Simulation summary

crystal; case; method; remark; result
antipolar Pbca ZrO₂ (100) slab in vacuum (6 cation layers); H₂O adsorbed on both surfaces at 3 per 27 Å² each, indexed to lattice parameters 10.1, 5.3 and 5.1 Å; r2SCAN+rVV10; "not checked against measurements; some molecules are loosely bound and turn easily; sensitive to the arrangement of H"; "vacuum-level difference ΔE_vac between the two sides (absolute value) 0.01 eV; IP − IP_bare (each from the bulk valence band edge and averaged over both faces) -1.28 eV"
isolated slab with 6 metal-atom layers built from bulk P21/c Hf₀.₅Zr₀.₅O₂ in the (001) orientation; Hf and Zr on alternating planes, each surface covered with 1 NH₃ per 27 Å² cell; r2SCAN+rVV10; "not checked against measurements; sensitive to the arrangement of H"; "vacuum-level difference ΔE_vac between the two sides (absolute value) 0.15 eV; IP − IP_bare (each from the bulk valence band edge and averaged over both faces) -1.17 eV"
isolated slab with 6 metal-atom layers built from bulk P21/c HfO₂ in the (001) orientation; each surface carrying 1 added HCl per 26 Å²; PBEsol on r2SCAN+rVV10 geometries; "not checked against measurements; sensitive to the arrangement of H"; vacuum-level difference ΔE_vac between the two sides (absolute value) 0.00 eV
C2/m β-Ga₂O₃ as a free-standing (010) film of 10 cation layers; NH₃ adsorbed on both surfaces at 2 per 69 Å² each, indexed to lattice parameters 12.2, 3.0 and 5.8 Å; LDA on r2SCAN+rVV10 geometries; "not checked against measurements; sensitive to the arrangement of H"; vacuum-level difference ΔE_vac between the two sides (absolute value) 0.00 eV
(11-20)-cut slab of B4 (wurtzite, P63mc) ZnO with 10 cationic layers and vacuum on both sides; each surface carrying 1 added H₂O per 29 Å²; r2SCAN+rVV10; "not checked against measurements; sensitive to the arrangement of H"; "vacuum-level difference ΔE_vac between the two sides (absolute value) 0.00 eV; IP − IP_bare (each from the bulk valence band edge and averaged over both faces) 0.09 eV"
free-standing (100) film of 6 cation layers cut from body-centred tetragonal (P42/mnm) GaN; 2 H₂O adsorbed per side per 35 Å², (2×1) surface unit cell, indices of the 5.5 × 5.5 × 3.2 Å bulk cell; r2SCAN on r2SCAN+rVV10 geometries; "not checked against measurements; sensitive to the arrangement of H"; vacuum-level difference ΔE_vac between the two sides (absolute value) 0.01 eV
(100) slab in vacuum with 6 cation layers cleaved from bulk θ-Al₂O₃ (space group C2/m); 3 H₂O adsorbed per side per 33 Å², (2×1) surface unit cell, indices of the 11.8 × 2.9 × 5.6 Å bulk cell; r2SCAN on r2SCAN+rVV10 geometries; "not checked against measurements; some molecules are loosely bound and turn easily; sensitive to the arrangement of H"; vacuum-level difference ΔE_vac between the two sides (absolute value) 0.00 eV
free-standing (110) film of 10 cation layers cut from zinc blende (F-43m) AlN; 5 H₂O adsorbed per side per 54 Å², (2×2) surface unit cell, indices of the 4.4 × 4.4 × 4.4 Å bulk cell; r2SCAN+rVV10; "not checked against measurements; sensitive to the arrangement of H"; "vacuum-level difference ΔE_vac between the two sides (absolute value) 0.00 eV; IP − IP_bare (each from the bulk valence band edge and averaged over both faces) 0.20 eV"
isolated TiO₂(101) slab of 4 cation layers cleaved from bulk anatase (I41/amd); 2 by 1 cell, each surface having taken up 5 H₂O for every 39 Å²; LDA on r2SCAN+rVV10 geometries; "not checked against measurements; some molecules are loosely bound and turn easily; sensitive to the arrangement of H"; vacuum-level difference ΔE_vac between the two sides (absolute value) 0.02 eV
free-standing (01-11) film of 6 cation layers cut from hexagonal (P-3m1) La2O3; 1 NH₃ adsorbed per side per 55 Å², (2×1) surface unit cell, indices of the 3.9 × 3.9 × 6.1 Å bulk cell; LDA on r2SCAN+rVV10 geometries; "not checked against measurements; sensitive to the arrangement of H"; vacuum-level difference ΔE_vac between the two sides (absolute value) 0.00 eV
freestanding (100)-oriented cubic fluorite CeO₂ (Fm-3m) film 6 cation layers thick; each surface carrying 3 added H₂O per 29 Å²; r2SCAN+rVV10; "not checked against measurements; some molecules are loosely bound and turn easily; sensitive to the arrangement of H"; "vacuum-level difference ΔE_vac between the two sides (absolute value) 0.28 eV; IP − IP_bare (each from the bulk valence band edge and averaged over both faces) -0.70 eV"